Formula  System  Theory  Result
free pair of neutral helium and arsenic atoms  lowest-energy spin-unrestricted solution found  scalar-relativistic r2SCAN  S² expectation value at an internuclear distance of 0.3 Å 0.76; S² expectation value at an internuclear distance of 0.35 Å 0.76; S² expectation value at an internuclear distance of 0.4 Å 0.76; S² expectation value at an internuclear distance of 0.45 Å 0.76; S² expectation value at an internuclear distance of 0.5 Å 0.76; S² expectation value at an internuclear distance of 0.6 Å 0.76
free pair of neutral potassium and tellurium atoms  lowest-energy spin-unrestricted solution found  scalar-relativistic r2SCAN  S² expectation value at an internuclear distance of 1.2 Å 0.75; S² expectation value at an internuclear distance of 1.3 Å 0.75; S² expectation value at an internuclear distance of 1.4 Å 0.75; S² expectation value at an internuclear distance of 1.5 Å 0.75; S² expectation value at an internuclear distance of 1.6 Å 0.75; S² expectation value at an internuclear distance of 1.8 Å 0.75
an isolated pair of neutral Ca and Hf atoms  lowest electronic state found, spin-unrestricted  scalar-relativistic r2SCAN  S² expectation value at an internuclear distance of 0.3 Å 2.01; S² expectation value at an internuclear distance of 0.35 Å 2.01; S² expectation value at an internuclear distance of 0.4 Å 2.08; S² expectation value at an internuclear distance of 0.45 Å 2.05; S² expectation value at an internuclear distance of 0.5 Å 2.03; S² expectation value at an internuclear distance of 0.6 Å 2.01
free pair of neutral nitrogen and yttrium atoms  lowest-energy spin-unrestricted solution found  scalar-relativistic r2SCAN  S² expectation value at an internuclear distance of 0.45 Å 2.01; S² expectation value at an internuclear distance of 0.5 Å 2.00; S² expectation value at an internuclear distance of 0.6 Å 2.00; S² expectation value at an internuclear distance of 0.7 Å 2.00; S² expectation value at an internuclear distance of 0.8 Å 2.00; S² expectation value at an internuclear distance of 0.9 Å 0.00
free pair of neutral sodium and gold atoms  lowest-energy spin-unrestricted solution found  scalar-relativistic r2SCAN  S² expectation value at an internuclear distance of 2 Å 0.00; S² expectation value at an internuclear distance of 2.2 Å 0.00
free pair of neutral silicon and silver atoms  lowest-energy spin-unrestricted solution found  scalar-relativistic r2SCAN  S² expectation value at an internuclear distance of 0.2 Å 0.75; S² expectation value at an internuclear distance of 0.25 Å 0.75; S² expectation value at an internuclear distance of 0.3 Å 0.75; S² expectation value at an internuclear distance of 0.35 Å 0.76; S² expectation value at an internuclear distance of 0.4 Å 0.76; S² expectation value at an internuclear distance of 0.45 Å 0.76
free pair of neutral germanium and rubidium atoms  lowest-energy spin-unrestricted solution found  scalar-relativistic r2SCAN  S² expectation value at an internuclear distance of 0.3 Å 0.75; S² expectation value at an internuclear distance of 0.35 Å 0.76; S² expectation value at an internuclear distance of 0.4 Å 0.75; S² expectation value at an internuclear distance of 0.45 Å 0.75; S² expectation value at an internuclear distance of 0.5 Å 3.76; S² expectation value at an internuclear distance of 0.6 Å 3.76
free pair of neutral aluminum and iridium atoms  lowest-energy spin-unrestricted solution found  scalar-relativistic r2SCAN  S² expectation value at an internuclear distance of 0.25 Å 0.00; S² expectation value at an internuclear distance of 0.3 Å 2.01; S² expectation value at an internuclear distance of 0.35 Å 2.01; S² expectation value at an internuclear distance of 0.4 Å 0.00; S² expectation value at an internuclear distance of 0.45 Å 0.00; S² expectation value at an internuclear distance of 0.5 Å 0.00
free pair of neutral cobalt and xenon atoms  lowest-energy spin-unrestricted solution found  scalar-relativistic r2SCAN  S² expectation value at an internuclear distance of 0.7 Å 0.76; S² expectation value at an internuclear distance of 0.8 Å 0.75; S² expectation value at an internuclear distance of 0.9 Å 0.75; S² expectation value at an internuclear distance of 1 Å 0.75; S² expectation value at an internuclear distance of 1.1 Å 0.75; S² expectation value at an internuclear distance of 1.2 Å 0.75
free pair of neutral manganese and niobium atoms  lowest-energy spin-unrestricted solution found  scalar-relativistic r2SCAN  S² expectation value at an internuclear distance of 0.6 Å 2.01; S² expectation value at an internuclear distance of 0.7 Å 0.00; S² expectation value at an internuclear distance of 0.8 Å 0.00; S² expectation value at an internuclear distance of 0.9 Å 0.00; S² expectation value at an internuclear distance of 1 Å 0.00; S² expectation value at an internuclear distance of 1.1 Å 0.12
Cu + Cu system (two neutral atoms in free space)  lowest-energy spin-unrestricted solution found  scalar-relativistic r2SCAN  S² expectation value at an internuclear distance of 0.25 Å 2.01; S² expectation value at an internuclear distance of 0.3 Å 2.00; S² expectation value at an internuclear distance of 0.35 Å 0.00; S² expectation value at an internuclear distance of 0.4 Å 0.00; S² expectation value at an internuclear distance of 0.45 Å 0.00; S² expectation value at an internuclear distance of 0.5 Å 0.00
an isolated pair of neutral Sc and Cu atoms  lowest electronic state found, spin-unrestricted  scalar-relativistic r2SCAN  S² expectation value at an internuclear distance of 1.1 Å 2.03; S² expectation value at an internuclear distance of 1.2 Å 2.07; S² expectation value at an internuclear distance of 1.3 Å 2.10; S² expectation value at an internuclear distance of 1.4 Å 2.10; S² expectation value at an internuclear distance of 1.5 Å 2.08; S² expectation value at an internuclear distance of 1.6 Å 2.06
free pair of neutral yttrium and rhodium atoms  lowest-energy spin-unrestricted solution found  scalar-relativistic r2SCAN  S² expectation value at an internuclear distance of 1.3 Å 0.06; S² expectation value at an internuclear distance of 1.4 Å 0.18; S² expectation value at an internuclear distance of 1.5 Å 0.23; S² expectation value at an internuclear distance of 1.6 Å 0.22; S² expectation value at an internuclear distance of 1.8 Å 0.00; S² expectation value at an internuclear distance of 2 Å 0.00
free pair of neutral rubidium and rhodium atoms  lowest-energy spin-unrestricted solution found  scalar-relativistic r2SCAN  S² expectation value at an internuclear distance of 0.7 Å 0.00; S² expectation value at an internuclear distance of 0.8 Å 0.00; S² expectation value at an internuclear distance of 0.9 Å 0.00; S² expectation value at an internuclear distance of 1 Å 0.00; S² expectation value at an internuclear distance of 1.1 Å 0.00; S² expectation value at an internuclear distance of 1.2 Å 0.00
an isolated pair of neutral C and V atoms  lowest electronic state found, spin-unrestricted  scalar-relativistic r2SCAN  S² expectation value at an internuclear distance of 0.35 Å 0.75; S² expectation value at an internuclear distance of 0.4 Å 0.75; S² expectation value at an internuclear distance of 0.45 Å 0.75; S² expectation value at an internuclear distance of 0.5 Å 3.75; S² expectation value at an internuclear distance of 0.6 Å 3.75; S² expectation value at an internuclear distance of 0.7 Å 3.76
free pair of neutral strontium and tin atoms  lowest-energy spin-unrestricted solution found  scalar-relativistic r2SCAN  S² expectation value at an internuclear distance of 0.3 Å 6.05; S² expectation value at an internuclear distance of 0.35 Å 6.03; S² expectation value at an internuclear distance of 0.4 Å 2.01; S² expectation value at an internuclear distance of 0.45 Å 6.02; S² expectation value at an internuclear distance of 0.5 Å 6.01; S² expectation value at an internuclear distance of 0.6 Å 6.01
an isolated pair of neutral B and Ni atoms  lowest electronic state found, spin-unrestricted  scalar-relativistic r2SCAN  S² expectation value at an internuclear distance of 0.35 Å 3.75; S² expectation value at an internuclear distance of 0.4 Å 3.75; S² expectation value at an internuclear distance of 0.45 Å 3.75; S² expectation value at an internuclear distance of 0.5 Å 3.75; S² expectation value at an internuclear distance of 0.6 Å 0.81; S² expectation value at an internuclear distance of 0.7 Å 0.76
free pair of neutral beryllium and cesium atoms  lowest-energy spin-unrestricted solution found  scalar-relativistic r2SCAN  S² expectation value at an internuclear distance of 0.4 Å 3.75; S² expectation value at an internuclear distance of 0.45 Å 3.75; S² expectation value at an internuclear distance of 0.5 Å 3.75; S² expectation value at an internuclear distance of 0.6 Å 3.76; S² expectation value at an internuclear distance of 0.7 Å 3.76; S² expectation value at an internuclear distance of 0.8 Å 3.76
free pair of neutral hydrogen and krypton atoms  lowest-energy spin-unrestricted solution found  scalar-relativistic r2SCAN  S² expectation value at an internuclear distance of 0.6 Å 0.75; S² expectation value at an internuclear distance of 0.7 Å 0.75; S² expectation value at an internuclear distance of 0.8 Å 0.75; S² expectation value at an internuclear distance of 0.9 Å 0.75; S² expectation value at an internuclear distance of 1 Å 0.75; S² expectation value at an internuclear distance of 1.1 Å 0.75
an isolated pair of neutral Fe and Co atoms  lowest electronic state found, spin-unrestricted  scalar-relativistic r2SCAN  S² expectation value at an internuclear distance of 0.6 Å 8.75; S² expectation value at an internuclear distance of 0.7 Å 3.77; S² expectation value at an internuclear distance of 0.8 Å 1.22; S² expectation value at an internuclear distance of 0.9 Å 0.86; S² expectation value at an internuclear distance of 1 Å 0.76; S² expectation value at an internuclear distance of 1.1 Å 0.76
free pair of neutral carbon and scandium atoms  lowest-energy spin-unrestricted solution found  scalar-relativistic r2SCAN  S² expectation value at an internuclear distance of 0.8 Å 0.75; S² expectation value at an internuclear distance of 0.9 Å 0.75; S² expectation value at an internuclear distance of 1 Å 0.75; S² expectation value at an internuclear distance of 1.1 Å 0.75; S² expectation value at an internuclear distance of 1.2 Å 0.75; S² expectation value at an internuclear distance of 1.3 Å 0.75
free pair of neutral lutetium and bismuth atoms  lowest-energy spin-unrestricted solution found  scalar-relativistic r2SCAN  S² expectation value at an internuclear distance of 1 Å 2.01; S² expectation value at an internuclear distance of 1.1 Å 2.01; S² expectation value at an internuclear distance of 1.2 Å 2.01; S² expectation value at an internuclear distance of 1.3 Å 2.01; S² expectation value at an internuclear distance of 1.4 Å 2.01; S² expectation value at an internuclear distance of 1.5 Å 0.00
free pair of neutral carbon and arsenic atoms  lowest-energy spin-unrestricted solution found  scalar-relativistic r2SCAN  S² expectation value at an internuclear distance of 0.9 Å 0.76; S² expectation value at an internuclear distance of 1 Å 0.76; S² expectation value at an internuclear distance of 1.1 Å 0.76; S² expectation value at an internuclear distance of 1.2 Å 0.76; S² expectation value at an internuclear distance of 1.3 Å 0.76; S² expectation value at an internuclear distance of 1.4 Å 0.77
an isolated pair of neutral Cr and Tl atoms  lowest electronic state found, spin-unrestricted  scalar-relativistic r2SCAN  S² expectation value at an internuclear distance of 0.3 Å 0.75; S² expectation value at an internuclear distance of 0.35 Å 0.75; S² expectation value at an internuclear distance of 0.4 Å 0.76; S² expectation value at an internuclear distance of 0.45 Å 0.76; S² expectation value at an internuclear distance of 0.5 Å 0.76; S² expectation value at an internuclear distance of 0.6 Å 0.76